First-principles data

compound, space group, method, remark, result
orthorhombic Ir3Ca5S4O8, Amm2, DFT-PBEsol, doubtful, density ρ 5.839 g/cm^3; unit-cell parameter b 17.82 Å; unit cell dimension c 10.04 Å; average nearest-neighbor distance for oxygen atoms 2.067 Å; average nearest-neighbor distance for sulfur atoms 2.262 Å
Sn3Mg2Se2Te3, Immm, hybrid DFT (HSE06), -, density ρ 5.632 g/cm^3; mean nearest-neighbour (NN) spacing 2.903 Å; cell length a 4.210 Å; unit-cell parameter b 6.194 Å; unit cell dimension c 21.38 Å; mean interatomic distance between tin and its 6 nearest neighbouring atoms 3.107 Å
triclinic GaAlIn2Se6, P1, DFT (r2SCAN), -, density ρ 4.829 g/cm^3; mean nearest-neighbour (NN) spacing 2.415 Å; cell length a 6.962 Å; unit-cell parameter b 6.979 Å; unit cell dimension c 7.007 Å; mean interatomic distance between gallium and its 4 nearest neighbouring atoms 2.437 Å
rhombohedral PdMo3Se8, R-3, DFT (r2SCAN), -, density ρ 7.033 g/cm^3; mean nearest-neighbour (NN) spacing 2.563 Å; cell length a 8.842 Å; unit cell dimension c 10.73 Å; mean interatomic distance between palladium and its 6 nearest neighbouring atoms 2.637 Å; mean interatomic distance between molybdenum and its 6 nearest neighbouring atoms 2.567 Å
monoclinic Re3W2S6Se4, Cm, r²SCAN+D3(BJ), -, density ρ 8.417 g/cm^3; mean nearest-neighbour (NN) spacing 2.413 Å; cell length a 15.74 Å; unit-cell parameter b 3.168 Å; unit cell dimension c 11.37 Å; angle β between the conventional lattice vectors a and c 92.74 degrees
SnPb3Se2Te2, Imm2, DFT (r2SCAN), -, density ρ 7.517 g/cm^3; mean nearest-neighbour (NN) spacing 3.032 Å; cell length a 6.335 Å; unit-cell parameter b 6.355 Å; unit cell dimension c 12.66 Å; mean interatomic distance between lead and its 6 nearest neighbouring atoms 3.177 Å
trigonal GaAl2Fe9, P-3m1, DFT (r2SCAN), -, density ρ 7.171 g/cm^3; mean nearest-neighbour (NN) spacing 2.571 Å; cell length a 5.152 Å; unit cell dimension c 6.309 Å; mean interatomic distance between gallium and its 12 nearest neighbouring atoms 2.576 Å; mean interatomic distance between aluminum and its 12 nearest neighbouring atoms 2.576 Å
orthorhombic Pd3CuTa6, Amm2, DFT (r2SCAN), -, density ρ 14.80 g/cm^3; mean nearest-neighbour (NN) spacing 2.738 Å; cell length a 4.643 Å; unit-cell parameter b 4.645 Å; unit cell dimension c 15.28 Å; mean interatomic distance between palladium and its 14 nearest neighbouring atoms 2.935 Å